{"compound": "Pa2N3H", "space_group": "No. 12", "method": "r²SCAN shifted to the HSE06 gap", "refractive index at 589 nm (at 36° from c)": 3.20, "refractive index at 589 nm (along b)": 3.24, "refractive index at 589 nm (at 46° from a)": 3.25}
{"compound": "CuGa5Te8", "space_group": "No. 5", "method": "r²SCAN+rVV10", "calculated least direct gap slope with log volume [eV]": -0.69, "hydrostatic bulk modulus [GPa]": 37.9}
{"compound": "CaLaGa3", "space_group": "No. 63", "method": "r²SCAN", "plasma frequency [eV]": 2.92, "rms Fermi velocity [×10⁵ m/s]": 3.88, "resistivity times mean free path [×10⁻¹⁶ Ω m²]": 24.5, "lowest plasma frequency [eV]": 1.44, "highest plasma frequency [eV]": 3.50, "resistivity times mean free path along best axis [×10⁻¹⁶ Ω m²]": 17.6}
{"compound": "Mg3HfPt12", "space_group": "No. 123", "method": "r²SCAN", "states at the Fermi level per eV per atom of its element (Hf 5d)": 0.25, "states at the Fermi level per eV per atom of its element (Pt 5d)": 0.82}
{"compound": "nickel tungsten oxide", "space_group": "No. 14", "method": "r²SCAN+U", "electron density of states mass [m_e]": 1.2, "effective density of conduction states at 300 K [per cm³]": 3.1e+19, "distance to the next conduction band of its spin [eV]": 0.04, "hole mass [m_e]": 1.9, "hole density of states mass [m_e]": 1.8, "effective density of valence states at 300 K [per cm³]": 6.1e+19}
{"compound": "Mg6Rh5Au", "space_group": "No. 65", "method": "r²SCAN", "colour CIELAB (L*)": 82, "colour CIELAB (a*)": 0.00, "colour CIELAB (b*)": 6, "colour CIELAB (C*)": 6}
{"compound": "CaAlPaO5", "space_group": "C2/c", "method": "r²SCAN", "quadrupole coupling size (Al) [MHz]": 4.37, "highest NQR line (Al) [MHz]": 1.19, "field gradient Vzz (Pa) [×10²¹ V/m²]": 29.3, "field gradient's asymmetry (Pa)": 0.45}
{"compound": "Hf2MoC3", "space_group": "No. 164", "method": "r²SCAN", "plasma frequency [eV]": 3.10, "rms Fermi velocity [×10⁵ m/s]": 4.48, "resistivity times mean free path [×10⁻¹⁶ Ω m²]": 24.8, "lowest plasma frequency [eV]": 2.98, "highest plasma frequency [eV]": 3.15, "resistivity times mean free path along best axis [×10⁻¹⁶ Ω m²]": 23.0}
{"compound": "V6IrAl", "space_group": "No. 200", "method": "r²SCAN", "plasma frequency [eV]": 3.00, "rms Fermi velocity [×10⁵ m/s]": 2.30, "resistivity times mean free path [×10⁻¹⁶ Ω m²]": 14.3}
{"compound": "Ba2SrMg2", "space_group": "No. 65", "method": "r²SCAN", "energy of formation [eV per atom]": 0.0}
{"compound": "LaAu2Sb", "space_group": "No. 59", "method": "r²SCAN", "interband ε2 (3 eV)": 14, "interband ε2 (5 eV)": 8.2}
{"compound": "Ti6IrSb", "space_group": "Pm-3", "method": "r²SCAN", "volume [Å³ per atom]": 17}
{"compound": "Cu2AsO5", "space_group": "No. 63", "method": "r²SCAN", "electrons per atom (filled shells, O 2p)": 5.0, "band centre from the valence band top (filled shells, O 2p) [eV]": -3.71}
{"compound": "KAgGaF6", "space_group": "No. 5", "method": "r²SCAN", "energy of formation [eV per atom]": -2.4}
{"compound": "Cu5ZnGaAl2", "space_group": "No. 36", "method": "r²SCAN", "electrons per atom (filled shells, Cu 3d)": 9.7, "band centre from the Fermi level (filled shells, Cu 3d) [eV]": -3.75, "electrons per atom (filled shells, Zn 3d)": 10, "band centre from the Fermi level (filled shells, Zn 3d) [eV]": -7.85, "electrons per atom (filled shells, Ga 4s)": 1.4, "band centre from the Fermi level (filled shells, Ga 4s) [eV]": -6.53}
{"compound": "RbGd2CuSeS3", "space_group": "No. 63", "method": "r²SCAN", "mean electron mass [electron masses]": 0.87}
{"compound": "Cs2Pb2PaS6", "space_group": "No. 12", "method": "r²SCAN+rVV10", "absorption of a small sphere in water (400 to 700 nm) [μm²/μm³]": 4.1, "absorption of a small sphere in water (700 to 1350 nm) [μm²/μm³]": 4.5}
{"compound": "HfMnCo4", "space_group": "F-43m", "method": "r²SCAN", "reflectance (450 nm) [%]": 55, "reflectance (550 nm) [%]": 58, "reflectance (633 nm) [%]": 62, "reflectance (650 nm) [%]": 62}
{"compound": "Ca2Pd2Sb", "space_group": "No. 15", "method": "r²SCAN", "states at the Fermi level per eV per atom of its element (Ca 3d)": 0.25, "states at the Fermi level per eV per atom of its element (Pd 4d)": 0.21, "states at the Fermi level per eV per atom of its element (Sb 5s)": 0.022, "states at the Fermi level per eV per atom of its element (Sb 5p)": 0.52}
{"compound": "CuMg14CoO16", "space_group": "Pmmm", "method": "r²SCAN+U", "energy of formation [eV per atom]": -2.8}
{"compound": "Sm3Bi7", "space_group": "No. 71", "method": "r²SCAN+rVV10", "plasma frequency [eV]": 3.04, "rms Fermi velocity [×10⁵ m/s]": 4.50, "resistivity times mean free path [×10⁻¹⁶ Ω m²]": 28.1, "lowest plasma frequency [eV]": 2.36, "highest plasma frequency [eV]": 3.59, "resistivity times mean free path along best axis [×10⁻¹⁶ Ω m²]": 21.1}
{"compound": "Er4Sb3", "space_group": "I-43d", "method": "r²SCAN+rVV10", "electrons per atom (filled shells, Er 5d)": 2.2, "band centre from the Fermi level (filled shells, Er 5d) [eV]": -2.53, "electrons per atom (filled shells, Sb 5s)": 1.5, "band centre from the Fermi level (filled shells, Sb 5s) [eV]": -10.02, "electrons per atom (filled shells, Sb 5p)": 3.7, "band centre from the Fermi level (filled shells, Sb 5p) [eV]": -3.24}
{"compound": "La3Pd2CuIn3", "space_group": "No. 189", "method": "r²SCAN", "interband ε2 (0.5 eV)": 45, "interband ε2 (0.75 eV)": 32, "interband ε2 (1 eV)": 32, "interband ε2 (1.25 eV)": 38, "interband ε2 (1.5 eV)": 29, "interband ε2 (2 eV)": 20}
{"compound": "TlGeF5", "space_group": "No. 15", "method": "r²SCAN", "mean Bader basin volume (Tl) [Å³]": 28.9, "mean Bader basin volume (Ge) [Å³]": 5.6, "mean Bader basin volume (F) [Å³]": 14.8}
{"compound": "BaNdFe2O5", "space_group": "No. 123", "method": "r²SCAN+U", "largest spin moment within a sphere without 4f moments [μB]": 3.70}
{"compound": "Co5NiPt2", "space_group": "No. 55", "method": "r²SCAN", "electrons per atom (filled shells, Co 3d)": 7.7, "band centre from the Fermi level (filled shells, Co 3d) [eV]": -2.83, "electrons per atom (filled shells, Ni 3d)": 8.8, "band centre from the Fermi level (filled shells, Ni 3d) [eV]": -2.22, "electrons per atom (filled shells, Pt 5d)": 9.1, "band centre from the Fermi level (filled shells, Pt 5d) [eV]": -4.04}
{"compound": "DyI3", "space_group": "C2/m", "method": "r²SCAN+rVV10", "mean electron mass [electron masses]": 0.79}
{"compound": "Mg5Au3Sn", "space_group": "No. 193", "method": "r²SCAN", "width of hyperbolic range [eV]": 0.00, "mean interband ε2 from 800 to 2500 nm": 73}
{"compound": "TlHgRhF6", "space_group": "No. 149", "method": "r²SCAN", "volume [Å³ per atom]": 18}
{"compound": "NiPt2Cu2", "space_group": "C2/m", "method": "r²SCAN", "net moment [μB per atom]": 0.2}
{"compound": "Ca2YSe3", "space_group": "No. 164", "method": "r²SCAN+rVV10", "nearest neighbours (Y–Se) [Å]": 2.90, "nearest neighbours (Ca–Se) [Å]": 2.92}
{"compound": "Pd4PtSn", "space_group": "No. 65", "method": "r²SCAN", "plasma frequency [eV]": 4.46, "rms Fermi velocity [×10⁵ m/s]": 4.69, "resistivity times mean free path [×10⁻¹⁶ Ω m²]": 12.5, "lowest plasma frequency [eV]": 3.26, "highest plasma frequency [eV]": 5.24, "resistivity times mean free path along best axis [×10⁻¹⁶ Ω m²]": 8.98}